## IrO2 in P42/mnm, tetragonal, He_i diffusion
r2SCAN results
remark: not checked against measurements
diffusion barrier along [001] without ZPE correction: 0.07 eV
ZPE-corrected diffusion barrier along [001]: 0.06 eV